First-principles data

compound & case & theory & Ni-P distance in the transition state (breaking bond) [Å] & magnitude of the transition state's imaginary frequency (rigid slab) [cm-1] & net Bader charge on the adsorbate in the transition state [e] & zero-point correction to the forward barrier [eV] \\
\hline
surface Ni(PF$_3$)$_4$ splitting into Ni(PF$_3$)$_3$ and PF$_3$, all adsorbed, on Al/Ni-terminated NiAl(110) precovered with 11.0 H per nm² & A = 1.64 nm² & rev-vdW-DF2 & 3.50 & 34 & -0.14 & -0.06 \\